1. Y2PtZn in P4/mmm, (110) surface, 10.1 Å film: DFT (PBE) computed energy gap 0.00 eV
2. rutile hafnia(001) slab, 4.8 Å thick layer: HSE03 computed energy gap 3.63 eV [experiment: bulk HfO2 (phase not stated): band gap 5.5 eV]